We ran HSE06 on r2SCAN geometries on an O atom (neighbours Ga at 1.86 Å (which has 3 O), Ga at 1.90 Å (4 O), Zn at 2.07 Å (5 O), Zn at 2.46 Å (5 O); 2.83 Å from the defect) at an O vacancy holding one H (charge 0; as H on metal; the missing O was bonded to 1 Ga and 2 Zn; nearest metals Zn at 1.6 Å, Ga at 1.9 Å, Zn at 1.9 Å, Zn at 3.1 Å and Zn at 3.5 Å) in amorphous gallium zinc oxide with an atomic Ga:Zn ratio of 1:5 (remark: a learned potential made the glass; it may ionize in a larger cell; this form is never the stable one in HSE06) and found that its s-like net spin within the atom's PAW radius is 0.008 electrons and its p-projected spin density integrated over the atomic PAW sphere is 0.061 electrons.
We ran r2SCAN on an In atom (neighbours O at 2.03, 2.05, 2.22, 2.26, 2.27 and 2.60 Å; nearest metal Zn at 3.13 Å; 4.59 Å from the defect) at an O vacancy holding one H (charge 0; as H on metal; the missing O was bonded to 2 In and 1 Ga; nearest metals In at 1.7 Å, In at 2.1 Å, Ga at 2.9 Å, Zn at 3.0 Å and Ga at 3.1 Å) in amorphous InGaZnO4 of low density (5.53 g/cm³) (remark: a learned potential made the glass; it may ionize in a larger cell; this form is never the stable one in HSE06) and found that its s-like net spin within the atom's PAW radius is 0.003 electrons, its p-projected spin density integrated over the atomic PAW sphere is 0.000 electrons and its d-orbital spin population in the atom's PAW sphere is 0.000 electrons.